Simulation summary

When TlSbTeO6 (P312) is calculated with DFT (PBEsol) (remark: without LO-TO splitting), the highest optical phonon frequency at Γ is 645 1/cm.

When Mg2PAt (I-42d) is calculated with r2SCAN meta-GGA (remark: without LO-TO splitting), the highest optical phonon frequency at Γ is 427 1/cm.

We ran DFT (PBEsol) on strontium telluride (SrTe) (#194) (under 1.5 GPa) (remark: without LO-TO splitting) and found that its highest optical phonon frequency at Γ is 171 1/cm.

We ran r2SCAN meta-GGA on Mg<sub>2</sub>CdZnS<sub>4</sub> (#8) (remark: without LO-TO splitting) and found that its highest optical phonon frequency at Γ is 362 1/cm.

We ran r2SCAN+D3(BJ) on NbSn<sub>3</sub>S<sub>8</sub> (#164) (under 1 GPa) (remark: without LO-TO splitting) and found that its highest optical phonon frequency at Γ is 346 1/cm.

When Ca<sub>2</sub>YGa<sub>3</sub> (#123) is calculated with DFT (PBEsol) (remark: without LO-TO splitting), the highest optical phonon frequency at Γ is 191 1/cm.

We ran EAM (force field) on TiCu<sub>4</sub>Al (#65) (remark: without LO-TO splitting) and found that its highest optical phonon frequency at Γ is 284 1/cm.

When In<sub>2</sub>SeI<sub>4</sub> (#139) is calculated with DFT (PBEsol) (remark: without LO-TO splitting), the highest optical phonon frequency at Γ is 148 1/cm.